DFT results

Calculations on Fr$_{2}$PaI$_{6}$ [No. 225] with r²SCAN+rVV10 shifted to the HSE06 gap yield a n$_{∞}$ of 1.88, an electronic dielectric constant of 3.54, a 589 nm refractive index of 1.92, a constringence of 29, a direct optical absorption onset E$_{onset}$ at 1 μm⁻¹ of 4.20 eV and a theoretical onset–gap separation (E$_{onset}$ − E$_{gap}$) of 0.99 eV.
With r2SCAN, we obtain for BaNi$_{3}$ [No. 194] a width of the hyperbolic region of 0.51 eV and an interband ε$_{2}$ averaged over 800–2500 nm of 17.
With r²SCAN+U, we obtain for ordered CuGa$_{0.5}$Al$_{0.5}$O$_{5}$As [No. 4] an average Bader volume per Cu atom of 10.7 Å^3, an average Bader volume per Ga atom of 8.7 Å^3, an average Bader volume per Al atom of 3.6 Å^3, an average Bader volume per As atom of 7.4 Å^3 and an average Bader volume per O atom of 15.6 Å^3.
Calculations on C$_{14}$H$_{28}$N$_{12}$O$_{10}$ [No. 2] with r²SCAN+rVV10 yield an average electron effective mass of 3.40 m0.
Calculations on LaYCo$_{2}$O$_{6}$ [No. 26] with r²SCAN+U yield an elastic constant C$_{11}$ of 387 GPa, an elastic constant C$_{12}$ of 138 GPa, an elastic constant C$_{13}$ of 110 GPa, an elastic constant C$_{22}$ of 343 GPa, an elastic constant C$_{23}$ of 163 GPa and an elastic constant C$_{33}$ of 296 GPa.
With r2SCAN, we obtain for Na$_{3}$Tm$_{2}$BiS$_{6}$ [No. 12] a m$_{h}$* (∥ a) of 0.93 m0, a hole effective mass along [010] of 1.2 m0 and a hole effective mass m$_{h}$* normal to the (001) plane of 7.3 m0.
With r²SCAN+rVV10, we obtain for C$_{5}$H$_{8}$AgBrN$_{2}$ [No. 15] an average electron effective mass of 2.00 m0.
Calculations on Sc$_{3}$Ni$_{2}$Ga [No. 123] with r2SCAN yield an incompressibility of 104 GPa.
With r2SCAN, we obtain for PdPt2Cu6 [R-3m] an imaginary part of the interband dielectric function at 0.5 eV of 30, an imaginary part of the interband dielectric function at 0.75 eV of 47, an imaginary part of the interband dielectric function at 1 eV of 40, an imaginary part of the interband dielectric function at 1.25 eV of 33, an imaginary part of the interband dielectric function at 1.5 eV of 28 and an imaginary part of the interband dielectric function at 2 eV of 21.
Calculations on MgIrZn$_{2}$ [No. 225] with r2SCAN yield a total DOS at the Fermi energy calculated with SOC of 0.37 per eV per atom and a cohesive energy with SOC of 3.05 eV per atom.
With r2SCAN, we obtain for Ni$_{7}$AlSn$_{2}$As$_{2}$ [No. 139] an average Bader volume per Ni atom of 13.3 Å^3, an average Bader volume per Al atom of 5.1 Å^3, an average Bader volume per Sn atom of 20.9 Å^3 and an average Bader volume per As atom of 20.4 Å^3.
With r2SCAN, we obtain for Sr2Ni5B4 [C2/m] an imaginary part of the interband dielectric function at 0.5 eV of 34, an imaginary part of the interband dielectric function at 0.75 eV of 27, an imaginary part of the interband dielectric function at 1 eV of 33, an imaginary part of the interband dielectric function at 1.25 eV of 27, an imaginary part of the interband dielectric function at 1.5 eV of 22 and an imaginary part of the interband dielectric function at 2 eV of 16.
With r²SCAN+U+rVV10, we obtain for TlCdCoCl$_{5}$ [No. 15] an average electron effective mass of 9.50 m0.
Calculations on Rb$_{3}$SiS$_{3}$ [No. 12] with r²SCAN+rVV10 shifted to the HSE06 gap yield a refractive index (589 nm, 45° from c) of 1.96, a refractive index n at 20° from [100] (λ = 589 nm) of 1.99 and a refractive index n along [010] at λ = 589 nm of 2.00.
Calculations on Ta5Mn4Ru [P4/mmm] with r2SCAN yield an elastic constant C$_{11}$ of 490 GPa, an elastic constant C$_{12}$ of 141 GPa, an elastic constant C$_{13}$ of 145 GPa, an elastic constant C$_{33}$ of 493 GPa, an elastic constant C$_{44}$ of 101 GPa and an elastic constant C$_{66}$ of 104 GPa.
Calculations on Y$_{5}$Sn$_{2}$Bi$_{2}$ [No. 64] with r²SCAN+rVV10 yield an elastic constant C$_{11}$ of 126 GPa, an elastic constant C$_{12}$ of 40.4 GPa, an elastic constant C$_{13}$ of 37.7 GPa, an elastic constant C$_{22}$ of 115 GPa, an elastic constant C$_{23}$ of 22.8 GPa and an elastic constant C$_{33}$ of 118 GPa.
Calculations on Au$_{12}$Ge [No. 204] with r2SCAN yield a DOS(E$_{F}$) of 0.36 per eV per atom.
With r²SCAN+rVV10, we obtain for VTeSe [No. 12] a principal component of the electric field gradient at the selenium site of -7.31 ×10²¹ V/m² and an asymmetry parameter η of the Se EFG tensor of 0.05.
Calculations on Zr$_{2}$AuAl$_{2}$ [No. 12] with r2SCAN yield a mean net atomic charge of Zr from Bader analysis of 1.33 e, a mean net atomic charge of Au from Bader analysis of -2.85 e and a mean net atomic charge of Al from Bader analysis of 0.10 e.
With r²SCAN+rVV10, we obtain for Ag$_{2}$BiGeTe$_{4}$ [No. 121] a CIE L* of 64, a CIE a* of 4, a CIE 1976 b* coordinate of -4 and a metric chroma C*$_{ab}$ of 6.
Calculations on Mg$_{4}$Pd$_{5}$Al [No. 123] with r2SCAN yield a worst-axis ρ$_{0λ}$ of 12.1 ×10⁻¹⁶ Ω m².
Calculations on RhPt3Ge2 [Pmc21] with r2SCAN yield a total DOS at the Fermi energy calculated with SOC of 0.26 per eV per atom.
With r²SCAN+rVV10, we obtain for La$_{8}$AsP$_{3}$Se$_{4}$ [No. 166] a CIE L* of 54, a CIE a* of -10, a CIE 1976 b* coordinate of -9 and a metric chroma C*$_{ab}$ of 14.
Calculations on Ti$_{2}$Mn$_{4}$Al$_{3}$ [No. 164] with r2SCAN yield a formation energy per atom of -0.3 eV per atom.
Calculations on K$_{4}$CeY$_{3}$Se$_{8}$ [No. 166] with r²SCAN+rVV10 yield a cell volume per atom of 29 Å³/atom.
With r2SCAN, we obtain for ReAl$_{6}$ [No. 63] a total DOS at the Fermi energy calculated with SOC of 0.20 per eV per atom.
With r²SCAN+rVV10, we obtain for C$_{6}$H$_{4}$Cl$_{2}$N$_{2}$Ni [No. 62] a ∂E$_{g}$/∂p of -103 meV/GPa, a theoretical band-gap deformation potential dE_g/d ln V of 2.08 eV, a theoretical direct band gap deformation potential ∂E$_{g}$,dir/∂ln V of 0.61 eV, a logarithmic volume derivative of the magnetic moment of -0.02 and a bulk modulus −V(∂P/∂V) of 20.2 GPa.
With r²SCAN+rVV10, we obtain for NH$_{4}$La(C$_{2}$O$_{4}$)(SO$_{4}$)·H$_{2}$O [No. 14] an energy above hull (E$_{hull}$) of 24 meV per atom, an atomisation energy per atom of 4.87 eV per atom and a ρ$_{calc}$ of 2.93 g cm⁻³.
With r2SCAN, we obtain for EuHf(PO$_{4}$)$_{2}$ [No. 12] a magnitude of the spin contribution to the europium magnetic moment in the presence of SOC of 6.79 μ_B and a total spin magnetization with SOC of 6.98 μB per formula unit.
Calculations on Ag$_{5}$Au$_{2}$Zn$_{5}$ [No. 12] with r2SCAN yield a 4d orbital population per Ag atom (occupied states) of 9.9, a normalized first moment of the occupied Ag 4d projected density of states about E$_{F}$ of -5.12 eV, a 5d orbital population per Au atom (occupied states) of 9.8, a normalized first moment of the occupied Au 5d projected density of states about E$_{F}$ of -4.93 eV, a 3d orbital population per Zn atom (occupied states) of 10 and a normalized first moment of the occupied Zn 3d projected density of states about E$_{F}$ of -7.78 eV.
Calculations on Fr$_{5}$ReO$_{6}$ [No. 12] with r²SCAN + SOC yield a spin-splitting energy ΔE (VB) of 0.00 meV, a linear-in-k valence-band spin-splitting parameter of 0.00 eV Å, a conduction-band spin splitting Δ$_{c}$ of 0.00 meV and a conduction-band spin-splitting coefficient α of 0.00 eV Å.
Calculations on Sc$_{3}$Cu$_{8}$In [No. 156] with r2SCAN yield a real part of the dielectric function at 633 nm of -6.0 and an imaginary part of the dielectric constant at a wavelength of 633 nm of 18.